{"compound": "4H-CSi", "system": "O-Ti pair (O_C–Ti_Si), 4H polytype, charge state 0, point group Cs", "method": "r²SCAN", "remark": "the ground state's spin is unsure", "average O–Si bond length over 2 bonds to the defect O [Å]": 1.694, "net integrated spin magnetization [Bohr magnetons]": 0}
{"compound": "diamond cubic Si", "space_group": "Fd-3m", "system": "Se on Si's site next to interstitial O, charge +1, Cs symmetry", "method": "HSE06 at r²SCAN's lattice", "O–Si separation averaged over 2 neighbours of the defect's oxygen atom (64-site supercell, single-k-point sampling) [Å]": 1.611}